Calculated properties

[DFT-HSE06] wurtzite Al0.67Sc0.33N with 16.7% Ga on the cation sublattice, zero external stress, random alloy modelled by one Al24Sc16Ga8N48 SQS, no domain walls (remark: not checked against measurements): piezoelectric coefficient e33 = 2.31 C m⁻², piezoelectric coefficient e31 = -0.69 C m⁻², piezoelectric coefficient e15 = -0.24 C m⁻², effective thin-film piezoelectric coefficient e31,f = -2.08 C m⁻²
[DFT-PBEsol] wurtzite Al0.67Sc0.33N with 12.5% In on the cation sublattice, zero external stress, random alloy modelled by one Al26Sc16In6N48 SQS, no domain walls (remark: not checked against measurements): piezoelectric coefficient e33 = 2.41 C m⁻², piezoelectric coefficient e31 = -0.71 C m⁻², piezoelectric coefficient e15 = -0.27 C m⁻², effective thin-film piezoelectric coefficient e31,f = -2.30 C m⁻²